crystal & space group & method & remark & result \\
\hline
MnNi3Cu4 & C2/m & r2SCAN meta-GGA & metallic, and in good metals electrons carry most of the heat & Pugh ratio (K/G) 2.65; compressional wave velocity 5.41 km/s; transverse sound velocity 2.71 km/s; average elastic wave velocity vm 3.04 km/s; Debye temperature TD 404 K; minimum lattice thermal conductivity 1.2 W/m·K \\
Eu3Ta2N6 & I4/mmm & r2SCAN meta-GGA & - & ħω_p 1.34 eV; r.m.s. Fermi speed 1.23 ×10⁵ m/s; ρ0λ product 36.0 ×10⁻¹⁶ Ω m²; ωp,min 0.57 eV; max. plasma freq. 1.59 eV; electrical resistivity times electron mean free path (ρ·λ) for transport along the best axis 25.8 ×10⁻¹⁶ Ω m² \\
Ta6W5Rh & Immm & r2SCAN meta-GGA & - & unscreened Drude plasma energy 5.35 eV; lowest principal unscreened plasma frequency 4.98 eV; localised surface plasmon Q factor (−ε1/ε2) for 633 nm light 0.18; solar absorptance αs (opaque) 36 %; T_lum (film thickness 10 nm) 20 %; width of the hyperbolic region 0.00 eV \\
Sc8FeAl2 & C2/m & r2SCAN meta-GGA & - & saturation magnetic polarisation Js 0.018 T; degree of spin polarisation at the Fermi energy 13 % \\
Ag3Bi3TiS8 & R-3m & r2SCAN meta-GGA & - & average atomic basin volume of silver from Bader analysis 18.9 Å^3; average atomic basin volume of bismuth from Bader analysis 21.9 Å^3; average atomic basin volume of titanium from Bader analysis 9.3 Å^3; average atomic basin volume of sulfur from Bader analysis 25.9 Å^3 \\
La3Ru2Cu4 & C2/m & r2SCAN meta-GGA & - & occupation n_3d per Cu atom 9.7; band center ε_3d − EF of occupied Cu states -3.21 eV \\
CsCoNpSe3 & Cmcm & r2SCAN+rVV10 & - & ΔE to next VB (same spin) 0.00 eV \\
Ta2NiAs & Amm2 & r2SCAN meta-GGA & - & Ta 5d partial density of states at the Fermi level per eV per Ta atom 0.57; Ni 3d partial density of states at the Fermi level per eV per Ni atom 0.41; As 4s partial density of states at the Fermi level per eV per As atom 0.008; As 4p partial density of states at the Fermi level per eV per As atom 0.062 \\
V2Rh3Pd & Cmmm & r2SCAN meta-GGA & - & volume per atom 13.7 A^3/atom \\
RbK2GdTa2O8 & P-3m1 & r2SCAN meta-GGA & - & electron effective mass mn* (density of states) 0.37 m_0; CB effective density of states at 300 K 5.6e+18 per cm³; ΔE to next CB (same spin) 0.17 eV; energy of the opposite-spin conduction band minimum above the CBM 0.05 eV; hole effective mass mh* 6.5 m_0; hole DOS effective mass 13 m_0 \\
ZrNi4 & Imma & r2SCAN meta-GGA & - & N(EF) 0.50 per eV per atom \\
Fr3PdH5 & P4/mbm & r2SCAN meta-GGA & - & formation energy relative to the convex hull 0.0 meV/atom; ρ 5.83 g/cm3; E_form (SOC) -0.286 eV atom⁻¹ \\
half-Heusler lithium zinc phosphide & - & r2SCAN shifted to the HSE06 gap & - & n(0) 2.90; electronic dielectric constant 8.41; index of refraction at 589 nm 3.18; direct absorption onset at α = 1 μm⁻¹ 2.62 eV; calculated excess of the optical onset over the energy gap 0.73 eV; direct absorption onset at α = 10 μm⁻¹ 3.18 eV \\
Ca3NiGe3 & C2/m & r2SCAN meta-GGA & - & volume per atom 21.7 A^3/atom \\
Co3RhIr12 & P4/mmm & r2SCAN meta-GGA & - & electric field gradient Vzz at Rh -1.00 ×10²¹ V/m²; EFG asymmetry parameter η at the Rh site 0.86 \\
La6Au5Sn & Cmmm & r2SCAN meta-GGA & - & unscreened Drude plasma energy 3.21 eV; lowest principal unscreened plasma frequency 3.13 eV; lowest plasmon excitation energy 11.67 eV; localised surface plasmon Q factor (−ε1/ε2) for 633 nm light 0.49; solar absorptance αs (opaque) 38 %; T_lum (film thickness 10 nm) 35 % \\